formula, system, theory, remark, net spin moment (charge state 0) [μB], "length of the Si atom's shortest bond, to O (charge state 0) [Å]", intrinsic atomic orbital (IAO) charge of the Si atom (charge state 0) [e], "largest Hirshfeld spin of one atom, on Si (charge state 0) [μB]"
a Si dangling bond (backed by three O) near the interface of SiO2 on Si(110) (model 2), 3.5 Å into the amorphous SiO2 from interface 1, DFT-HSE06, one site in one model, 1, 1.63, 1.39, 0.65